Calculated properties

We ran r2SCAN meta-GGA on W diffusion along the Σ3(112)[1-10] symmetric tilt GB in fcc Rh (remark: this method missed its lab check) and found that its E(substitutional W) − E(most stable W state there) is 0.00 eV, its energy of the W_Rh–v_Rh pair above the most favourable W configuration there is 1.45 eV and its relative energy of the W interstitial or interstitialcy, referenced to the most stable W state there is 2.76 eV.
We ran r²SCAN+rVV10 on a free-standing (10-10) film of 6 cation layers cut from wurtzite (P63mc) AlN (3×2 cell, bare, doped with 1 In for Al per 92 Å² cell, dopants in the second cation layer) (remark: not checked against measurements; the k-mesh can miss a band edge) and found that its ionization energy of the surface near the dopants is 5.76 eV, its ionization energy at the surface far from the dopants is 5.84 eV, its E_EA at the dopant-side face is 2.69 eV, its electron affinity of the far surface is 2.77 eV and its calculated band gap E_g (counting any surface states) is 3.08 eV.
When the reactant complex (RC) of the protolysis Nb(CH3)3Cl2(g) + N2H4(g) → Nb(NH2NH)(CH3)3Cl(g) + HCl(g) (singlet) is calculated with PBE0-D3(BJ)//ωB97X-D3(BJ) (remark: not checked against measurements), the enthalpy relative to the separated reactants at 298 K is -56.3 kJ mol⁻¹.
We ran r2SCAN meta-GGA on an O atom (bonded to 1 In and 3 Zn; 3.39 Å from the defect) at an O vacancy holding one H (charge -1; as H on metal; the missing O was bonded to 1 In and 3 Zn; nearest metals Zn at 1.9 Å, Zn at 2.0 Å, Zn at 2.1 Å, In at 2.2 Å and Zn at 3.1 Å) in amorphous indium zinc oxide with an atomic In:Zn ratio of 1:3 (remark: not checked against measurements; a learned potential made the glass; it may ionize in a larger cell; metals trap two of the electrons, and in HSE06 such forms are almost never as stable as charge +1; without the cell's charged background, about 0.2 eV higher per unit of positive charge; with the core hole its sign may differ) and found that its ΔE_B(O 1s, initial state) with respect to the pristine-film O average is -0.06 eV and its change in the atom's initial-state O 1s binding energy on introducing the defect is -0.21 eV.
We ran harmonic transition-state theory on optB88-vdW//rev-vdW-DF2 on the dissociation step *CHCHCCHCO → *CHCHCCH + *CO on the (100) facet of Ir (remark: the same calculation in rev-vdW-DF2 missed its lab check on barriers) and found that its log₁₀ of the forward rate constant k_f (s⁻¹) at 200 °C is 9.5, its log₁₀ of the forward rate constant k_f (s⁻¹) at 300 °C is 10.1, its log₁₀ of the forward rate constant k_f (s⁻¹) at 400 °C is 10.6 and its log10(k_rev/s⁻¹) at 300 °C, per site at unit coverages is 0.3.
When polar o-Hf0.5Zr0.5O2 co-doped on the cation sublattice with La (6.25%) and Ta (6.25%) ((001) film at -2% biaxial strain, one quasi-random Hf14Zr14La2Ta2O64 cell, lowest unconstrained path found for polarization reversal in 32 formula units) is calculated with r2SCAN meta-GGA (remark: not checked against measurements), the ΔE_sw (switching barrier) is 31.1 meV per formula unit.
When S on C's site next to a vacancy of C in C [Fd-3m] (net spin 0 μB at charge 0 and 1 μB at charge -1) is calculated with HSE06 hybrid DFT, the configuration-coordinate difference ΔQ between the q = 0 and q = -1 equilibrium geometries is 0.46 amu^½ Å and the maximum displacement of any atom between the q = 0 and q = -1 geometries is 0.04 Å.
When a Si dangling bond (backed by three Si) near the interface of Al2O3 on Si(001) (0.5 Å into the Si from interface 2, the lower (001) face of Si against Al2O3, total charge 0, reaction: Si-H → bare Si + H on a nearby anion) is calculated with HISS + transition-state theory with a kT/h prefactor (remark: one path at one site in one model; the same calculation in HSE06 missed its lab check), the log10 of the zero-point-energy-corrected forward reaction frequency in Hz (s⁻¹) at 125 °C is -13.5, the log10 of the zero-point-energy-corrected forward reaction frequency in Hz (s⁻¹) at 400 °C is -2.5, the log10(k_reverse [s⁻¹]) at 125 °C, incl. ZPE is 3.3 and the log10(k_reverse [s⁻¹]) at 400 °C, incl. ZPE is 7.5.
When the (Ta_Hf–Si_Hf) defect complex in HfZrO4 [Pc] (an ordered alloy, in its lowest form at each charge) is calculated with HSE06 hybrid DFT (remark: its two charges lie on unlike sites or axes; not checked against measurements), the CTL (+1/-1) referenced to the valence band edge, cell volume changed hydrostatically by -1.5% is 4.869 eV, the CTL (+1/-1) referenced to the valence band edge, cell volume changed hydrostatically by +1.5% is 4.784 eV, the CTL (+1/-1) referenced to the valence band edge, +2% in-plane biaxial strain on (001) is 4.781 eV, the (+1/-1) charge transition level above the VBM at -1% strain under uniaxial stress along [100] is 4.801 eV and the (+1/-1) charge transition level above the VBM at +1% strain under uniaxial stress along [100] is 4.841 eV.
We ran r²SCAN-D4//rev-vdW-DF2 on the sublimation 1/3 Cu3(C5BrF6N2)3(s) → CuBrC5F6N2(g) (C5BrF6N2 has SMILES FC(F)(F)c1n[n-]c(C(F)(F)F)c1Br) (molecular crystal, space group P21/c, 8 formula units per primitive cell, an ordered model of a disordered crystal) (remark: the same calculation in rev-vdW-DF2 missed its lab check on differences between like compounds) and found that its static sublimation energy without vibrational contributions is 320.5 kJ mol⁻¹ and its Δ_subH at 298 K (approximated by static Δ_subE − 2RT) is 315.6 kJ mol⁻¹.
We ran r²SCAN on HSE06 geometries on the (O_N–Al_Si) defect complex in sinoite (Si2N2O) (charge -1, spin 1/2, about C1 symmetry, nucleus: O with 2 Si at 1.62 to 1.63 Å, 1.62 Å from the atom with the most spin) (remark: this charge is never the stable one; in a test radical the isotropic part was over 25% off the all-electron value) and found that its a_iso(¹⁷O) is -43.5 MHz and its uniaxial hyperfine constant b of the oxygen-17 nucleus (A∥ = a + 2b) is -14.7 MHz.
We ran r2SCAN meta-GGA on NbC [Fm-3m] (in tension along [111], other stresses relaxed) (remark: past the first instability in r2SCAN) and found that its deformation energy ΔE at 27.5% strain in tension is 891.7 meV atom⁻¹, its deformation energy ΔE at 30% strain in tension is 1017.5 meV atom⁻¹, its deformation energy ΔE at 32.5% strain in tension is 1142.7 meV atom⁻¹, its deformation energy ΔE at 35% strain in tension is 1265.9 meV atom⁻¹, its deformation energy ΔE at 37.5% strain in tension is 1386.5 meV atom⁻¹ and its deformation energy ΔE at 40% strain in tension is 1501.3 meV atom⁻¹.
When the reaction Rh(CH2CHCH2)(CO)2* → Rh(CH2CHCH)(CO)2* + H* on Si-terminated MnP-type RhSi(011) (axes b < a < c) precovered with 20.2 Rh per nm² (1.58 nm² cell) is calculated with harmonic transition-state theory on RPBE//rev-vdW-DF2 (remark: an adsorbed state may be short-lived; it may split as it lands; the barrier may be too high, as the path starts above the reactants' lowest state; may be too fast, as any rise to the separated fragments isn't counted), the log₁₀ of the forward rate constant k_f (s⁻¹) at 200 °C is 6.7, the log₁₀ of the forward rate constant k_f (s⁻¹) at 300 °C is 8.0 and the log₁₀ of the forward rate constant k_f (s⁻¹) at 400 °C is 8.9.
We ran LAK on r²SCAN geometries on an In atom (bonded to 5 O; 3.77 Å from the defect) at an O vacancy (charge +2; the missing O was bonded to 2 Ga and 2 Zn; nearest metals Ga at 2.1 Å, Zn at 2.2 Å, Zn at 2.3 Å, Ga at 2.4 Å and In at 3.4 Å) in a-InGaZnO4 cooled at a rate of 3 × 10¹² K/s (remark: such values missed their lab check, which had only other elements; a learned potential made the glass) and found that its QCC C_Q for In-115 is -251 MHz.
We ran HSE06 hybrid DFT on the Ta_Al defect in α-Al2O3 (charge -3, spin 1/2, about C1 symmetry, nucleus: Al with 6 O at 1.72 to 2.02 Å, 3.5 Å from the atom with the most spin) (remark: this charge is never the stable one; the isotropic part lacks core polarization) and found that its a_iso(²⁷Al) is 14.2 MHz and its ²⁷Al anisotropic hyperfine constant b (A∥ = a + 2b) is 0.97 MHz.
When the reaction Ga* + 3 F* + HCOOH(g) → GaF2(HCOO)(g) + HF(g) at the added Ga atom (originally bonded to 6 F) on GaF3(01-12) with an extra GaF3 formula unit (2.01 nm² cell) is calculated with r²SCAN+rVV10 (remark: this method missed its lab check on which materials etch), the energy change of the overall reaction per etched atom is 2.53 eV.
We ran B3LYP-D4/C-PCM on the third transition state in the aqueous cleavage of the Ge-Ge bond of Ge(GeH3)(OH)2-GeH3 (a cluster model of germanium) by F⁻ (no further explicit waters, etchant at 1 mol/L, associative path; at this point: H transfer) and found that its distance between the central Ge and the leaving Ge is 4.081 Å and its magnitude of the imaginary frequency ν‡ is 1371 1/cm.
When a C atom (bonded to H and 2 C, and to Ti of the surface; one of 2 alike) of intact adsorbed CoCp(CO)2 on clean TiN(100) (coverage 0.86 per nm²) is calculated with PBEsol ΔSCF on r²SCAN+rVV10 geometries (remark: its lab check passed, but had no case like this; partly dissociated, with a bond stretched by over 18%), the binding energy of the C 1s photoemission line (zero at the Fermi level, calibrated using one measured line) is 284.35 eV.
When the (Ta_Zr–Ga_Zr) defect complex in m-ZrO2 (charge +1, spin 1/2, about C1 symmetry, nucleus: Zr with 7 O at 2.04 to 2.27 Å, 2.27 Å from the atom with the most spin) is calculated with r²SCAN on HSE06 geometries (remark: a lower, rearranged state exists; the isotropic part is numerically unsure by about 3 MHz; the isotropic part lacks core polarization; in a test radical the isotropic part was over 25% off the all-electron value), the ⁹¹Zr Fermi contact term A_iso is 9.30 MHz.
When a C atom (in C9H21O3Ti; bonded to H, O and 2 C; one of 3 alike) of the adsorbed product of the step O-H* + Ti(OiPr)4 → O-Ti(OiPr)3* + iPrOH on Ge(100)-(2×1):H,OH with one of each on every dimer and all OH along the same edge of the row (coverage 0.78 per nm²) is calculated with r²SCAN+rVV10 (remark: the product may have lower forms), the d_C-H is 1.10 Å, the d_C-O is 1.43 Å, the d(C–C) is 1.52 Å and the height relative to the topmost heavy atom of the surface before adsorption is 3.2 Å.
We ran HSE06 hybrid DFT on an Al vacancy in the interfacial region of pseudomorphic Al0.5Ga0.5N on GaN(0001) (1.0 Å into the Al0.5Ga0.5N from interface 2, the N face, (000-1), of GaN against Al0.5Ga0.5N, at a site bonded to 4 N) (remark: one site in one model) and found that its total spin moment in charge state -2 is 1 Bohr magnetons, its nearest N–N spacing across the vacancy for q = -2 is 3.47 Å and its max. Hirshfeld spin per atom (N, q = -2) is 0.74 Bohr magnetons.
We ran HSE06 on r²SCAN geometries on an O atom (bonded to 3 In and 1 Ga; 3.48 Å from the defect) at an O vacancy (charge 0; the missing O was bonded to 3 In; nearest metals In at 1.6 Å, In at 1.8 Å, In at 2.3 Å, Ga at 3.6 Å and In at 3.8 Å) in amorphous In-Ga oxide (In:Ga = 3:1) (remark: such values missed their lab check; a learned potential made the glass) and found that its ¹⁷O quadrupole coupling constant (C_Q) is 2.86 MHz.
When an ordered monolayer of the carboxylic acid C8H8O2 (R-COOH → RCOO* + ½ H2, R = benzyl) on clean cobalt (0001) surface (4.76 molecules per nm², 2 per cell) is calculated with optB88-vdW on rev-vdW-DF2 geometries (remark: not checked against measurements; uncertain by about 0.2 μB), the Δμ_spin of the ferromagnetic slab (coated − uncoated) is 0.0 μB per molecule.
We ran BEEF-vdW on rescaled rev-vdW-DF2 geometries on the Nb_Co defect 0.9 Å beneath the Co/Si-terminated (100) surface of CoSi (remark: the same calculation in rev-vdW-DF2 missed its lab check on pure metals) and found that its seg. energy (ref. like site at depth 4.3 Å, negative favors this site) is -1.57 eV.
When the vapor-phase ligand metathesis of MoO2F2 with TiCl4 giving MoO2ClF and TiCl3F is calculated with PW6B95-D3(BJ) on a saddle from the learned potential OrbMol-v2 (remark: not checked against measurements; DFT didn't confirm this saddle), the relative electronic energy of the singlet TS for step 1 of 2 (separated reactants taken as zero) is -18.8 kJ mol⁻¹.
When a single He atom on a freestanding 1H-MoSe2 monolayer with one Se vacancy in the top surface (in its physisorption well on the upper side) is calculated with r²SCAN+rVV10, the height above the sheet's mid-plane is 4.05 Å, the in-plane distance from the defect centre is 0.02 Å, the partial charge on He (Bader) is -0.01 e, the distance from the guest He to the nearest Se atom in the sheet is 3.93 Å, the largest atomic shift in the 2D host lattice is 0.00 Å and the total spin magnetic moment is 0.00 Bohr magnetons.
We ran HSE06 hybrid DFT on the V_Zn defect in zinc-blende ZnSe [F-43m] (in its lowest form at each charge) (remark: not checked against measurements) and found that its lowest principal elastic dipole moment at charge -1 and E_F = E_v (positive sign: defect expands the lattice) is -6.3 eV, its median eigenvalue of P_ij for q = -1 and E_F = E_v (positive = lattice expansion) is -2.4 eV and its maximum eigenvalue of the elastic dipole tensor P_ij for q = -1 and E_F = E_VBM (positive = expansive) is -2.4 eV.
When C replacing Si at the NiSi2(111)/TiN(111) coincidence interface (Si-terminated NiSi2, N-terminated TiN) (one solute atom per 0.88 nm², matched at 7:12 surface cells, rotated by 10.9°, TiN strained by -2.8% and -2.8%) is calculated with RPBE (remark: the same calculation in r2SCAN missed its lab check; an idealized interface, with no sites tried inside the TiN; the fracture surfaces are metastable; the conductor would break within itself first), the ΔW_sep per solute atom (Rice-Wang), solute on the NiSi2 fracture surface, negative for embrittlement is -1.10 eV.
We ran HSE06 hybrid DFT on the (Si_Hf–C_O) defect complex in monoclinic HfO2 [P2_1/c] (on the O site with 4 Hf neighbours at a mean 2.20 Å, net spin 1 μB at charge +1 and 0 μB at charge 0) (remark: it has rearranged away from the named sites; one charge is never the lowest (negative U)) and found that its (+1/0) charge transition level above the VBM is 3.57 eV and its donor ionization energy (+1/0) is 2.15 eV.
When vanadium (V, which isn't a vacancy) on Si's site next to interstitial H in 4H-SiC [P63mc] (in its lowest form at each charge) is calculated with r2SCAN meta-GGA (remark: not checked against measurements), the algebraically smallest eigenvalue of P_ij, the elastic dipole tensor, in the 0 charge state (positive if the crystal expands) is 6.2 eV, the middle principal value of the elastic dipole tensor P_ij at q = 0 (positive = expands the crystal) is 13.6 eV and the highest principal component of the elastic dipole tensor, P_max (charge state 0, positive for expansion of the host) is 13.9 eV.
We ran RPBE//rev-vdW-DF2 on N2* → 2 N* on the Al-terminated (10-11) surface of Ni2Al3 and found that its barrier height from the adsorbed reactant to the transition state is 1.08 eV and its E_TS − E(gas-phase reactant) is 0.67 eV.
We ran r²SCAN ΔSCF on r²SCAN+rVV10 geometries on a surface O atom (bonded to 3 La, and to Ti of the adsorbate; 1.0 Å below the adsorbate-free surface's top heavy atom) beside the adsorbed product of the step O-H* + TiCl4 → O-TiCl3* + HCl on hydroxylated (0001) slab of hexagonal La2O3 (OH coverage: 10.0 nm⁻²) (coverage 0.83 per nm²) (remark: its lab check passed, but had no case like this; one of several forms of this termination; the surface is metastable, as it has a lower form; the product may have lower forms; a little less sure, as it converged slowly) and found that its E_B(O 1s) (adsorbate-free surface E_vac = 0, calibrated to one experimental line) is 533.53 eV.